Simulation summary

Compound, Case, Theory, Remark, "lg θeq for molecular adsorption at 250 °C, with no reactions considered"
pristine (100) surface of TiN, "H2 adsorbed on a full inhibitor layer of (dimethylamino)dimethyl(octyl)silane (bound by SiMe2(nOct)(NMe2) → SiC12H28N* + ½ H2; 1.1 per nm²), supercell area 1.78 nm², p_gas = 10 Pa", transition-state theory on r²SCAN+rVV10, this method missed its lab check on layers' densities and losses; the reference surface relaxed to a lower form, -9.7
clean molybdenum (110) surface, "bis(acetylacetonato)dicarbonylruthenium adsorbed, supercell area 1.54 nm², p_gas = 10 Pa", transition-state theory on optB88-vdW//r²SCAN+rVV10, not checked against measurements; the adsorbed molecule has a nearly broken bond, 0.0